DFT results

With ωB97M-V/C-PCM//B3LYP-D4 with no outer waters, we obtain for aqueous complex formation ([Zn(H2O)6]^2+ + C4H4O4^2- = [Zn(C4H4O4)(H2O)5] + H2O) (ligand, in any protonation state: succinate) (remark: the same calculation in ωB97M-V/SMD missed its lab check) a log K for binding at 25 °C of 18.5.
With r2SCAN on r2SCAN+rVV10 geometries, we obtain for the reaction Si-N + HF → Si-F + H-N of one molecule with one Si-N bond in Si2N2O (amorphous) (one scissile bond of 1.75 Å selected for a low-lying transition state, with 4 N around the target Si and 3 Si around the leaving N, whose other bonds are at 115° and 154° to it) (remark: the same calculation in r2SCAN+rVV10 missed its lab check on reaction energies; a learned potential made the glass; the attacked bond doesn't fully break) a reaction energy relative to the gas-phase molecule and the pristine glass (negative = exothermic) of -0.08 eV.
With DFT-r2SCAN, we obtain for the 11 O atoms (those within 4 Å of the defect) at an O vacancy (charge 0; the missing O was bonded to 2 Ga and 1 Zn; nearest metals Ga at 1.1 Å, Zn at 2.1 Å, Ga at 2.8 Å, Ga at 3.0 Å and Ga at 3.2 Å) in a-InGaZnO4 (remark: not checked against measurements; a learned potential made the glass) a mean initial-state O 1s core-level shift (CLS) in binding energy vs. the same atoms without the defect of 0.03 eV.
With DFT-PBEsol, we obtain for W(B) in c-boron nitride (zero net charge, N↑ − N↓ = 1) (remark: from a small supercell, whose images affect the defect strongly; the force constants are rough; sensitive to a small gap between the defect's levels) a W–N stretching force constant for the 2 nearest N neighbors of 32.8 eV/Å² and a k_stretch(W–N) for the 3rd–4th nearest N of 25.2 eV/Å².
With r2SCAN+rVV10, we obtain for an N atom (bonded to 3 H, and to Ti of the surface) of intact adsorbed NH3 on bare, unpassivated (001) surface of the C54 polymorph of TiSi2 (adsorption density 0.64 nm⁻²) (remark: the thin slab distorts; the surface is metastable, as it has a lower form) a d_min(N–H) of 1.01 Å, a d_max(N–H) of 1.02 Å, a d(N–Ti_surf) of 2.24 Å and a height relative to the topmost heavy atom of the surface before adsorption of 2.3 Å.
With r2SCAN+rVV10, we obtain for the reaction Ti-O + H2O → Ti-OH + H-O of one molecule with one Ti-O bond in amorphous TiO2 (at one 2.02 Å bond picked as typical, with the attacked Ti bonded to 6 O, and the leaving O to 3 Ti at angles of 101° and 138° to the bond, at the transition state) (remark: a learned potential made the glass; other bonds change too; the attacked bond doesn't fully break; a higher saddle may lie on the way) a distance between the attacked Ti and the leaving O of 2.66 Å, a Ti···O separation of the attacked centre and the guest molecule's O of 2.60 Å, a d(O_molecule–H_transferred) of 1.07 Å and a distance d(O–H) between the leaving and transferred atoms of 1.42 Å.
With ωB97M(2)//PBE0-D3(BJ), we obtain for the gas-phase reaction Zr(N(CH3)2)4 → ZrH(N(CH3)2)3 + CH3NCH2 (remark: the same calculation in ωB97M-V missed its lab check on main-group barriers; the saddle lies below the separated products) a transition-state enthalpy relative to reactants at 298 K, one step of 165.4 kJ mol⁻¹.
With r2SCAN+rVV10, we obtain for a C atom (bonded to H, 2 C and Co; one of 5 alike) of intact adsorbed CoCp(CO)2 on (-111)-oriented monoclinic HfO2 after surface hydroxylation (2.3 × 10¹⁴ terminal and 2.3 × 10¹⁴ bridging OH groups/cm²) (adsorption density 0.76 nm⁻²) (remark: a bond of the surface opens) a bond length d(C-H) of 1.08 Å, a shortest C-C bond distance of 1.42 Å, a longest C–C bond length of 1.43 Å, a bond length d(C-Co) of 2.09 Å and a height relative to the topmost heavy atom of the surface before adsorption of 2.0 Å.
With r2SCAN+SOC, we obtain for gamma-CuTi (space group P4/nmm) (remark: not checked against measurements) a (ρ₀λ)_a, constant mean free path of 9.80 ×10⁻¹⁶ Ω m², a product of bulk resistivity and electron mean free path for current along c, with constant mean free path of 16.0 ×10⁻¹⁶ Ω m² and a ρλ averaged over directions at constant λ of 11.3 ×10⁻¹⁶ Ω m².
With r2SCAN+rVV10 with PBEsol's Born charges and ε∞, we obtain for rutile-structured TiO2 with Ti-site co-substitution of 1 Y and 1 P per 8-f.u. supercell (configuration: lowest energy found, geometry: stress-free, space group: P1, axes: ideal rutile with a ≤ b, single domain, 0 K, fixed strain) (remark: this method missed its lab check; the cell is polar, so this may be a frozen ferroelectric's response; undoped rutile TiO2 comes out much too soft) a lowest principal static k-value of 38.1, a principal static dielectric constant ε_2 (ε_1 ≤ ε_2 ≤ ε_3) of 43.5 and a largest eigenvalue of the static dielectric tensor of 52.8.
With r2SCAN+rVV10//rev-vdW-DF2, we obtain for CHCNCH(a) → CHCNC(a) + H(a) on IrAl(110)-Al/Ir (remark: not checked against measurements) a reaction energy for separately adsorbed reactants and products of -0.01 eV.
With HSE06 on r2SCAN+rVV10 geometries, we obtain for polar orthorhombic (Pca21) HfO2 with Y on 6.25% of the cation sites, Ce on 3.12% of the cation sites and compensating vacancies on 1.56% of the O sites (stress-free, one quasi-random Hf29Y2CeO63 cell, uniform polarization reversal with the polar and spacer layers swapping roles) (remark: not checked against measurements; may be too low, as this method's own top may lie elsewhere; another path to the same state is lower) a ferroelectric switching barrier of 51.2 meV per formula unit.